Simulation summary

We ran PBE0@PBE on a freestanding sheet of molybdomenite (lead selenite) (2 monolayers) and found that its electron affinity χ is 1.98 eV.
In experiments on SnO (P4/nmm), the ionisation energy is 4.65 eV (film, p-type, measured in air, photoelectron spectroscopy in air). We ran r2SCAN+D3(BJ) on a freestanding sheet of alpha-tin monoxide (space group P4/nmm) (2 monolayers) and found that its VBM depth below vacuum is 4.69 eV.